Computed values

Within DFT (LDA), a (111)-oriented L12 PtFe₃ surface [Pm3̄m, no. 221] (thickness t = 8.5 Å) is found to have an electronic density of states near the Fermi level (within about 0.2 eV) of 1.350 states/eV per atom, a spin polarization around the Fermi energy of -39.63 % and a maximum atom-resolved spin moment of 2.673 Bohr magnetons. Within DFT (LDA), the (001) surface of eta-AuSn4 [Ccce] (12.9 Å film) is found to have an E_vac − EF of 4.4 eV. Within DFT (PBE), the (100) surface of BaTeS2 [P-421m] (10.8 Å film) is found to have an IP of 5.1 eV. Within PET-OMat-S (machine-learned potential), a neutral Nb self-interstitial (Nbᵢ) in orthorhombic MoW₂NbSe₈ [Pmm2, no. 25] (24-atom cell, chemical potentials of the pure elements) (remark: doubtful: it includes the strain energy of another functional's geometry) is found to have a formation energy E_f of 1.1 eV. Within DFT (PBEsol), the (100) surface of Cu2GeTe3 [Imm2] (6.4 Å film) is found to have a calculated bandgap energy of 0.0 eV. Si substituting for Ag in hcp Ag [P63/mmc] (1 in 36) was studied in DFT (PBEsol) (remark: doubtful), where its substitutional energy equals 0.1 eV. The (11-20) surface of RbLaCl4 [R-3m] (5.1 Å film) was studied in DFT (PBE), where its IP equals 7.0 eV. trigonal Mn₂P₂As₃Cl₃ [P31m, no. 157] was studied in rev-vdW-DF2, where its net spin moment equals 0.9 μ_B/atom.